Computed values

r²SCAN predicts that a junction of two fcc Cu(111) electrodes with 7.5 F atoms per nm² between them (listed bottom first, close-packed rows parallel across the junction, the two leads twinned) (remark: an idealized interface) has a net charge per unit area of the F from Bader analysis of -5.4 e/nm².
r²SCAN predicts that the bcc Mo(110) / 7.2 F atoms per nm² / hcp Ru(0001) junction (lower crystal first, 14:15 ratio of surface cells, max. strain 1.4%, 11° between close-packed directions of adjacent crystals) (remark: an idealized interface) has a net charge per unit area of the F from Bader analysis of -5.2 e/nm².